Simulation summary

Crystal, Symmetry, Case, Functional, Work function [eV]
GaGe2Sb, I-42d, "(110) facet, 10.4 Å film", r2SCAN meta-GGA, 4.50